Simulation summary

Compound; Space group; Case; Functional; Remark; Result
triclinic Ge5Si7C4; P1; neutral missing germanium atom (site 1 of 5), supercell of 32 atoms; HSE; -; near-Fermi-level density of states (DOS, window half-width ≈ 0.4 eV) 0.135 states/eV per atom
HfTaNbC3; P3m1; -; optPBE-vdW; -; near-Fermi-level density of states (DOS, window half-width ≈ 0.4 eV) 0.413 states/eV per atom
orthorhombic VRh; Cmmm; (100)-oriented surface, 14.4 Å thick layer; BEEF-vdW; doubtful: it includes the strain energy of another functional's geometry; surface energy σ 2.8 J m⁻²
WMo4S4Se6; -; Sb substituting for Se (site 1 of 6) in a sheet, 1 in 12; r²SCAN; -; substitution energy E_sub 2.1 eV
monoclinic Mg2La3Ga9; C2/m; neutral lanthanum-on-gallium antisite defect (12-fold site), supercell of 28 atoms; optPBE-vdW; -; near-Fermi-level density of states (DOS, window half-width ≈ 0.4 eV) 0.469 states/eV per atom
tetragonal RbSrSb; P4/nmm; (101)-oriented surface, 9.3 Å thick layer; HSE; -; calculated direct band gap 1.542 eV
Ti5MnRh6; P2/m; neutral Ti vacancy (next to 8 Rh and 4 Ti), 24-atom cell; r²SCAN; -; "average nearest-neighbor outward relaxation at the defect site -0.017 Å; largest host-atom relaxation distance 0.242 Å"
MgPt5Ga; P4/mmm; neutral Mg vacancy, 28-atom cell; HSE; -; near-Fermi-level density of states (DOS, window half-width ≈ 0.4 eV) 0.565 states/eV per atom